- Al₂Ru (No. 139), Be-on-Al substitution (Be_{Al}), site fraction 1/18: r2SCAN meta-GGA lattice parameter along the a axis 3.108 Å, c lattice constant 8.410 Å, average of the 14 shortest interatomic distances from the doping site 2.762 Å, relative variation of the volume per atom -1.320 %
- Ba₂Li₂S₅Zr (No. 12), Zn-on-Li substitution (Zn_{Li}), site fraction 1/6: r2SCAN meta-GGA lattice parameter along the a axis 13.64 Å, b lattice parameter 4.016 Å, c lattice constant 9.652 Å, average of the 4 shortest interatomic distances from the doping site 2.343 Å, relative variation of the volume per atom -0.445 %